trigonal Ir3O (space group P-3, #147) by SCAN → V/N 14.6 Å³ per atom
monoclinic Ga2Cs2Te5 (space group C2/c, #15) by r2SCAN+rVV10 → net magnetization 0.00 μB per atom
orthorhombic ZnHf2N (001) surface (space group Cmcm, #63) by r2SCAN → electron work function 3.52 eV
InAl4N5 (space group I-4) by HSE06 → V/N 11.2 Å³ per atom
orthorhombic TiMgO3 (space group Ibca, #73) by HSE06 → computed min. direct gap 4.29 eV; vs experiment: TiMgO3 (geikielite, R-3): band gap = 3.7 eV
orthorhombic VSbO5 (201) surface (space group P212121, #19) by r2SCAN → specific surface energy 0.88 J/m²
monoclinic Al2Si2O7 (110) surface (space group C2/m, #12) by r2SCAN → specific surface energy 0.76 J/m²
trigonal Sn2HgCaAs2 (space group P-3m1, #164) by r2SCAN+rVV10 → modulus of rigidity (G) 23 GPa, Young's modulus E 57 GPa
orthorhombic RuSc3Br4 (space group Pnma, #62) by r2SCAN → net magnetization 0.00 μB per atom
AlB4C6N2 (space group Amm2) by r2SCAN → V/N 10.8 Å³ per atom
monoclinic Sc12K2Ge3PS11 (space group C2, #5) by r2SCAN → V/N 21.4 Å³ per atom
Co2CuTe (space group P-3m1) by r2SCAN (remark: the magnetic order is undecided) → maximum local magnetic moment 2.08 μB, saturation magnetization 0.64 T, abs((N_↑ − N_↓)/(N_↑ + N_↓)) at E_F 19 %
ScSbS3 (space group P21/m) by r2SCAN+rVV10 → energy cost of the most favourable interchange of two atoms of different species 0.32 eV
monoclinic Ta3AgSr4O12 (space group P21/c, #14) by r2SCAN → mass per unit volume 7.30 g/cm³, energy relative to the most stable decomposition products 97 meV/atom, cohesive energy 6.39 eV/atom
tetragonal Ra2Ba2O7 (001) surface (space group P4/nmm, #129) by HSE06, as a correction to r2SCAN (remark: about 0.6 eV less on a face of like energy) → HSE06 ionisation potential (IP) for the lowest-energy facet 4.27 eV, electron affinity (EA) from the HSE06 hybrid functional 1.09 eV
ScRu2Si2 (space group I4/mmm) by r2SCAN → ΔE_f -0.85 eV/atom
rhombohedral Ta2Ga2PbSr3O12 (space group R-3, #148) by r2SCAN → V/N 12.3 Å³ per atom
rhombohedral Ti2GaCO2 (space group R-3m, #166) by r2SCAN → V/N 11.4 Å³ per atom
monoclinic Ba6Ge14OsSi9O54 (space group Pm, #6) by a learned potential, harmonic, on a structure that the potential relaxed and DFT didn't → lowest Γ-point optical phonon frequency from a machine-learned potential (negative if imaginary) -165 cm-1, highest Γ-point phonon frequency without LO-TO splitting (machine-learning potential) 1108 cm-1, phonon ω_min over cell-doubling q (ML potential, < 0 if imaginary) -165 cm-1, largest imaginary phonon frequency from a machine-learning potential (given as negative, 0 if none) -165 cm-1, phonon ω_max (MLIP) 1151 cm-1
tetragonal AlTi3GeSi4 (space group I41/amd, #141) by r2SCAN → mass per unit volume 4.46 g/cm³, energy relative to the most stable decomposition products 8 meV/atom, total DOS at the Fermi energy 0.30 per eV per atom
hexagonal NbTa3N4 (20-21) surface (space group P-62m, #189) by r2SCAN → specific surface energy 2.57 J/m²
monoclinic Mo7Al5N14 (001) surface (space group Cm, #8) by r2SCAN → specific surface energy 2.18 J/m²
monoclinic Nb7SeS (space group C2/m, #12) by r2SCAN → net magnetization 0.00 μB per atom
cubic W2ZrO8 (space group P213, #198) by HSE06 → ΔE_f -2.52 eV/atom